Calculated properties

Task: estimate the r2SCAN+U result for RbU2O6 [Imma].
Answer: per-atom electron population of the occupied Rb(4p) states 6.0, DOS-weighted average of E − E_VBM over occupied Rb 4p states -10.69 eV, per-atom electron population of the occupied U(6d) states 1.6, DOS-weighted average of E − E_VBM over occupied U 6d states -4.00 eV, per-atom electron population of the occupied U(5f) states 2.4 and DOS-weighted average of E − E_VBM over occupied U 5f states -2.22 eV

Q: What does r2SCAN+rVV10 give for C19H14NOPS [P-1]?
A: The formation energy from the elements is 0.0 eV/atom.

Task: estimate the r2SCAN+rVV10 result for Sr2ScGeSe5 [Cmc21].
Answer: Sr 4d projected DOS at the Fermi level (states/eV per Sr atom) 0.011, Sc 3d projected DOS at the Fermi level (states/eV per Sc atom) 0.082, Ge 4s projected DOS at the Fermi level (states/eV per Ge atom) 0.13, Ge 4p projected DOS at the Fermi level (states/eV per Ge atom) 0.035 and Se 4p projected DOS at the Fermi level (states/eV per Se atom) 0.040

Task: estimate the DFT (r2SCAN) result for La4Ru2In [P1].
Answer: La 5d projected DOS at the Fermi level (states/eV per La atom) 0.70, La 4f projected DOS at the Fermi level (states/eV per La atom) 0.067, Ru 4d projected DOS at the Fermi level (states/eV per Ru atom) 0.32, In 5s projected DOS at the Fermi level (states/eV per In atom) 0.028 and In 5p projected DOS at the Fermi level (states/eV per In atom) 0.48

Task: estimate the DFT (r2SCAN) result for FrCuF4 [P4/mbm].
Answer: electron effective mass in the ab plane 4.4 m_e and effective electron mass in the c direction 1.1 m_e

Task: estimate the hybrid DFT (HSE06) result for Cs3Na2PuCl9 [P-3m1].
Answer: calculated minimum direct band gap 1.50 eV

Task: estimate the DFT (r2SCAN) result for K3Cd4F12 [Im-3].
Answer: average atomic basin volume of potassium from Bader analysis 19.3 Å3, average atomic basin volume of cadmium from Bader analysis 13.8 Å3 and average atomic basin volume of fluorine from Bader analysis 15.8 Å3

Q: What does r2SCAN+rVV10 give for KMg4Sb3 [P4/mmm]?
A: The electron effective mass in the ab plane is 0.33 m_e and the effective electron mass in the c direction is 0.74 m_e.